Simulation summary

- reaction CHC(CF₃)O* + O* → CC(CF₃)O* + OH* on the Rh(100) surface: RPBE//rev-vdW-DF2 (remark: not checked against measurements) reaction energy relative to isolated adsorbed species, without coadsorbate interactions -0.01 eV
- the reaction HCOOH* → COOH* + H* on Ir(111) precovered with 2.9 PF3 per nm², 1.03 nm² cell: RPBE//rev-vdW-DF2 (remark: not checked against measurements) reaction energy relative to isolated adsorbed species, without coadsorbate interactions -0.63 eV